First-principles data

At the r²SCAN level, the point defect Ni(Bi) in monoclinic Ba2BiTaO6 (1/4 substitution) shows an a of 10.34 Å, a b lattice parameter of 5.986 Å, a cell length c of 6.017 Å, a ⟨d⟩ from the doped site to its 6 NNs of 2.199 Å and an atomic volume change ΔΩ/Ω_0 of -3.960 %. According to HSE06, the point defect Si(P) (site 3 of 5) in In4Al2P5As (Cm) (1/15 substitution) has a theoretical largest E_g near the Fermi energy of 1.657 eV and a theoretical gap between the highest occupied and lowest unoccupied levels of 0.000 eV. According to r²SCAN, the point defect O(N) in yttrium platinum nitride (Y2PtN2) (I4/mmm) (1/10 substitution) has an a of 3.434 Å, a cell length c of 12.67 Å, a ⟨d⟩ from the doped site to its 6 NNs of 2.391 Å and an atomic volume change ΔΩ/Ω_0 of -0.512 %. According to r²SCAN, lithium titanium cobalt silicide (LiTi3Co8Si4) (Pm-3m) has a spin polarization around the Fermi energy of 74.08 % and a max. atomic spin moment m_s of 0.802 μ_B.